Computed values

## β-Si3N4 (0001) surface, film thickness 4.4 Å
HSE06@PBE results
computed band gap: 2.60 eV
expt.: bulk Si3N4 (amorphous): band gap = 5.0 eV (stoichiometric)